Neutral O in an interstitial position in YIn7 (Fm-3m) (32-atom host supercell) was studied in r2SCAN, where its greatest distance moved by any host atom equals 0.214 Å. A (10-10)-oriented slab of Ca2RhZn3 (film thickness ~9 Å, plane indexed on the ordered lattice, Ba replacing the outermost Ca atoms) was studied in HSE06, where its calculated bandgap equals 0.00 eV. Within PET-OMat-S (machine-learned potential), WCo3Al2 (P4/mmm) is found to have an E_form of -0.39 eV atom⁻¹. CdZn5Se4TeS (P3) was studied in r2SCAN, where its bulk elastic modulus equals 62 GPa. Within HSE12s, La2FeSnO6 (R-3) (remark: not the ground state; doubtful) is found to have a calculated largest energy gap near the Fermi level of 3.426 eV. Within HSE06, substitutional Au on the Sn site in PbSnS2 (P-1) (sublattice concentration 1/8) is found to have a calculated gap between the highest occupied and lowest unoccupied levels of 0.000 eV. Within vdW-DF, TaWS2Te2 (P-6m2) is found to have a DOS within ~0.4 eV of EF of 0.633 states/eV per atom. Substitutional vanadium on the Ti site in Ti2Ru (I4/mmm) (sublattice concentration 1/18) was studied in PBEsol, where its ΔE_sub equals 0.23 eV. Within LDA, Zr3TiN4 (I4/mmm) is found to have a DOS within ~0.2 eV of EF of 0.376 states/eV per atom. The (110) surface of BaAu2 (I41/amd) (9.4 Å film) was studied in HSE06, where its vacuum work function equals 2.63 eV. Within MACE-MPA-0 (machine-learned potential), a Sc3GeN(1 0 1) slab (P4/mbm) (film thickness 5.3 Å) is found to have a specific surface energy of 1.53 J/m². Substitutional Au on the Zn site in sanmartinite (zinc tungstate) (sublattice concentration 1/4) was studied in vdW-DF-C09, where its calculated largest energy gap near the Fermi level equals 1.290 eV and its calculated gap between the highest occupied and lowest unoccupied levels equals 0.000 eV. Within r2SCAN+SOC, the (100) surface of LaNb2Al4 (I4/mmm) (7.0 Å film) is found to have a DOS within ~0.2 eV of EF of 0.695 states/eV per atom. Within r2SCAN, an In3Al2AsSb4(1 0 0) slab (I-4m2) (film thickness 6.7 Å) is found to have an ionisation energy of 4.78 eV. Substitutional O on the P site (site 1 of 2) in In3NPAs (Cm) (sublattice concentration 1/6) was studied in r2SCAN, where its ΔE_sub equals -1.33 eV. a V4InGaC2(11-20) slab (P-6m2) (film thickness 5.9 Å) was studied in PET-OMat-S (machine-learned potential), where its specific surface energy equals 2.36 J/m². Within MACE-MPA-0 (machine-learned potential), Pt3Pd2Cu (P-3m1) is found to have a VRH shear modulus G of 64.50 GPa, a Young's modulus E in the Hill approximation of 174.8 GPa, a C11 of 330.9 GPa, a C12 of 164.5 GPa, a C13 of 132.7 GPa and a C33 of 300.0 GPa. Sr3Al2SnO9 (P-3m1) was studied in r2SCAN, where its E_form equals -2.71 eV atom⁻¹. Within PBEsol, a Ba5Ag(1 1 0) slab (P4/mmm) (film thickness 8.8 Å) is found to have a DOS within ~0.2 eV of EF of 1.539 states/eV per atom. Within PBEsol, a Pd4Te(0 1 0) slab (Fdd2) (film thickness 6.6 Å) is found to have a mean NN distance of 2.669 Å, a z_max − z_min of the slab's atomic positions of 5.566 Å and a minimum distance between any two atoms of 2.650 Å. Within r2SCAN+SOC, neutral antisite Ru on the Zn sublattice (site 4 of 4) in Ru2CuZn9 (P4/mmm) (48-atom host supercell) is found to have a DOS within ~0.4 eV of EF of 0.434 states/eV per atom. a Cr2TeO6(0 0 1) slab (P4_2/mnm) (film thickness 4.6 Å) was studied in HSE03, where its maximum atom-resolved spin moment equals 2.505 Bohr magnetons. Within HISS, the (100) surface of NaHgPS4 (I-4) (12.7 Å film) (remark: doubtful: the cells may differ in a second way, such as a distortion that only some of them made, so their differences needn't come from the stated change) is found to have an ionisation energy of 6.69 eV. Substitutional Y on the Pr site in PrPd3S4 (Pm-3n) (sublattice concentration 1/4) was studied in PBEsol+SOC (remark: doubtful), where its DOS within ~0.4 eV of EF equals 0.704 states/eV per atom.